Calculated properties

compound & symmetry & case & observed & theory & calculated bandgap [eV] \\
\hline
Ca$_{2}$SnGeS$_{4}$ & P2/m & on the lattice of Ca2SnGeSe4 & - & PBEsol & 1.21 \\
cadmium tin phosphide & I-42d & on the lattice of ZnSnP2 & unstrained CdSnP2 (chalcopyrite, I-42d): band gap 1.17 eV & HSE06 & 1.86 \\
vanadium trialuminide & Pm-3m & at 12 GPa & VAl3 (I4/mmm) at ambient pressure: band gap 0 eV (metallic, no gap) & HISS & 0.00 \\
Mg$_{2}$ZnO$_{3}$ & I4/mmm & +0.8% uniaxial strain along [001] & - & HSEsol & 4.11 \\
Co2CdGe2 & C2/m & - & - & HISS & 0.00 \\
Li$_{2}$ScTlS$_{2}$Se$_{2}$ & P1 & -1.5% uniaxial strain along [010] & - & r2SCAN & 1.85 \\
NbPd$_{2}$Al & P4/mmm & at 2 GPa & - & HSE06 & 0.00 \\
Sc$_{3}$HgGa$_{2}$ & P4/mmm & - & - & HSEsol & 0.00 \\
Ca$_{3}$MgO$_{4}$ & Cmmm & +0.8% uniaxial strain along [001] & - & DD-RSH-CAM & 7.31 \\
K2MgBr2I2 & I4/mmm & - & - & HSE06 & 4.24 \\
cobalt digermanide & C2/m & - & CoGe2 (phase not stated): band gap 0 eV (metallic, no gap) & HSE06 & 0.00 \\
TiV2Au & F-43m & - & - & MS1 & 0.00 \\
MgInGa4S8 & F-43m & -1% uniaxial strain along [111] & - & MVS & 0.00 \\
TiNbNi$_{2}$Zn$_{2}$ & P-3m1 & at 20 GPa & - & HSE06 & 0.00 \\
GaAl$_{3}$P$_{3}$Sb & Cm & at 1 GPa & - & r2SCAN & 0.69 \\
Mg$_{2}$CaBN$_{3}$ & P6$_{3}$/mmc & - & - & mTASK & 1.52 \\
wurtzite H$_{4}$NF & - & at 9 GPa & - & TPSSh & 7.89 \\
Zr$_{3}$Al$_{3}$Si$_{2}$C$_{4}$ & P-3m1 & - & - & HSE06 & 0.00 \\
Sr$_{5}$CaAg$_{4}$In$_{2}$ & C2/m & - & - & HSE06 & 0.00 \\
indium antimonate & I4$_{1}$/amd & - & - & HSE06 & 2.56 \\
Ca4Mg & I4/m & - & - & r2SCAN & 0.00 \\
Rh$_{3}$Pd$_{3}$Zn$_{3}$InGa$_{2}$ & Cmm2 & at 2 GPa & - & PBEsol & 0.00 \\
Ba2HgO2Cl2 & C2/m & - & - & HSE06 & 5.08 \\
CdAlInO$_{4}$ & Imma & - & - & DSH & 4.21 \\
Y$_{5}$LuN$_{6}$ & C2/m & - & - & HISS & 1.59 \\
AcLaLi$_4$K$_2$As$_4$ & No. 12 & +1% biaxial strain in (001), no Poisson relaxation & - & HSE06 & 1.50 \\
Sc$_{2}$AlTl & Fm-3m & - & - & PBEsol & 0.00 \\
Mg$_{3}$Ca & P6$_{3}$/mmc & on the lattice of Mg3Y & - & HSE06 & 0.00 \\
KAgSO$_{4}$ & I-4 & - & - & PBEsol & 2.79 \\
Cs$_{2}$KRbAu$_{2}$P$_{2}$ & Pm & - & - & GW (G₀W₀@HSE06) & 1.85 \\
double perovskite NaLa$_{2}$TaO$_{6}$ & - & +3% uniaxial strain along [100] & - & rev-vdW-DF2 & 4.17 \\
yttrium oxyorthogermanate & Cmc2$_{1}$ & - & - & HSE06 & 3.92 \\